Task: estimate the RPBE result for a Si dangling bond (backed by three Si, a centre of the Pb family) near the interface of Si(110)/SiO₂ interface (0.7 Å into the Si from interface 2, total charge 0, reaction: Si• + HF → Si-F + H) (remark: one path at one site in one model; the released atom ends up bonded, not free; an end point may not be fully relaxed; not checked against measurements).
Answer: final-state energy relative to the isolated neutral dangling bond and gas-phase HF 0.55 eV and reaction energy referenced to isolated reactants, with the products fully separated 0.92 eV

Q: What does RPBE give for a Si DB backed by three N atoms near the interface of Si₃N₄ with the polar faces of GaN (5.1 Å into the amorphous Si3N4 from interface 2, the N face, (000-1), of GaN against Si3N4, total charge 0, reaction: Si• + HF → Si-F + H) (remark: one path at one site in one model; not checked against measurements)?
A: The final-state energy relative to the isolated neutral dangling bond and gas-phase HF is 0.30 eV and the reaction energy referenced to isolated reactants, with the products fully separated is -0.07 eV.

Q: What does DFT-r2SCAN give for a threefold-coordinated Si atom with one dangling bond and three Si neighbours, near the interface between Al₂O₃ and Si(001) (0.9 Å into the Si from interface 1, the upper (001) face of Si against Al2O3, total charge 0, reaction: Si• + HF → Si-F + H) (remark: one path at one site in one model; the released atom ends up bonded, not free; not checked against measurements)?
A: The final-state energy relative to the isolated neutral dangling bond and gas-phase HF is -0.30 eV and the reaction energy referenced to isolated reactants, with the products fully separated is 0.60 eV.

Task: estimate the HISS result for a Si DB backed by three N atoms near the interface of Si₃N₄ with the polar faces of Al₀.₂₅Ga₀.₇₅N (5.1 Å into the amorphous Si3N4 from interface 2, the N face, (000-1), of Al0.25Ga0.75N against Si3N4, total charge 0, reaction: Si• + HF → Si-F + H) (remark: one path at one site in one model; not checked against measurements).
Answer: final-state energy relative to the isolated neutral dangling bond and gas-phase HF -0.53 eV and reaction energy referenced to isolated reactants, with the products fully separated -0.73 eV

Task: estimate the DFT-r2SCAN result for a Ga DB backed by three N atoms near the interface of SiO₂ with the polar faces of Al₀.₂₅Ga₀.₇₅N (0.6 Å into the Al0.25Ga0.75N from interface 1, the metal face, (0001), of Al0.25Ga0.75N against SiO2, total charge 0, reaction: among the atoms of Ga• + HF, a step that breaks O-H and forms O-H) (remark: one path at one site in one model; not checked against measurements).
Answer: final-state energy relative to the isolated neutral dangling bond and gas-phase HF -0.58 eV and reaction energy referenced to isolated reactants, with the products fully separated 0.50 eV

Task: estimate the r2SCAN+rVV10 result for Ge dangling-bond defect of the Ge_2O≡Ge type near the interface of SiO₂ on Ge(001) (0.6 Å into the Ge from interface 1, total charge 0, reaction: Ge• + HF → Ge-F + H) (remark: one path at one site in one model; the released atom ends up bonded, not free; not checked against measurements).
Answer: final-state energy relative to the isolated neutral dangling bond and gas-phase HF 0.05 eV and reaction energy referenced to isolated reactants, with the products fully separated 0.87 eV

Task: estimate the DFT-r2SCAN result for Ge dangling-bond defect of the Ge_2O≡Ge type near the interface of Al₂O₃ on Ge(001) (0.3 Å into the Ge from interface 2, the lower (001) face of Ge against Al2O3, total charge 0, reaction: Ge• + HF → Ge-F + H) (remark: one path at one site in one model; the released atom ends up bonded, not free; not checked against measurements).
Answer: final-state energy relative to the isolated neutral dangling bond and gas-phase HF -0.24 eV and reaction energy referenced to isolated reactants, with the products fully separated 1.68 eV

Q: What does r2SCAN+rVV10 give for a Ge dangling bond backed by two Si and one Ge near the interface of SiO₂ on relaxed Si₀.₅Ge₀.₅(001) (0.9 Å into the Si0.5Ge0.5 from interface 1, total charge 0, reaction: Ge• + HF → Ge-F + H) (remark: one path at one site in one model; the released atom ends up bonded, not free; the products have a lower arrangement; not checked against measurements)?
A: The final-state energy relative to the isolated neutral dangling bond and gas-phase HF is -0.12 eV.

Task: estimate the RPBE result for a Ga dangling bond (backed by two As and one O) near the interface of Al2O3 on cation-terminated In0.5Ga0.5As(001) (0.5 Å into the In0.5Ga0.5As from interface 2, the lower cation-terminated (001) face of In0.5Ga0.5As against Al2O3, total charge 0, reaction: among the atoms of Ga• + HF, a step that breaks In-As, In-F, Al-O and O-H and forms Ga-F, In-H and Al-F) (remark: one path at one site in one model; the products have a lower arrangement; not checked against measurements).
Answer: final-state energy relative to the isolated neutral dangling bond and gas-phase HF 0.61 eV

Q: What does RPBE give for a Ga DB backed by three N atoms near the interface of SiO₂ with the polar faces of GaN (0.7 Å into the GaN from interface 1, the Ga face, (0001), of GaN against SiO2, total charge 0, reaction: among the atoms of Ga• + HF, a step that breaks Ga-O, Ga-F, Ga-O and O-H and forms Ga-F and H-H) (remark: one path at one site in one model; may include a change elsewhere in the stack; not checked against measurements)?
A: The final-state energy relative to the isolated neutral dangling bond and gas-phase HF is -0.26 eV and the reaction energy referenced to isolated reactants, with the products fully separated is 1.09 eV.